Calculations on the aqueous oxidation of the Si-H bond of Si(OH)-H on an edge of a ten-atom cage cut from silicon and capped with H, as on a (100) face (a cluster model of silicon) by ClO⁻ (explicit solvation by 3 extra waters, 1 molar etchant, oxidation in more than one elementary step) with ωB97M-V/C-PCM//B3LYP-D4 (remark: this method missed its lab check; the change with temperature is unreliable; only the oxidant's O transfer was searched, and its Cl transfer may be much faster) yield a log10 of the pseudo-first-order Eyring rate constant per bond in s⁻¹ at 80 °C and 1 mol/L etchant of 1.5.